Simulation summary

1. ordered AlSb0.125As0.875 [F-43m], Cl substituting for As, ordered alloy, 24g site, CN = 4 (Al), mean bond 2.47 Å: DFT-r2SCAN net atomic charge of Cl from Bader analysis, defect charge state +2 -0.92 e, net atomic charge of Cl from Bader analysis, defect charge state 0 -0.95 e
2. ordered AlSb0.5As0.5 [P-4m2], Cl interstitial, ordered alloy: r²SCAN+rVV10 net atomic charge of Cl from Bader analysis, defect charge state +1 -0.76 e, net atomic charge of Cl from Bader analysis, defect charge state -1 -1.06 e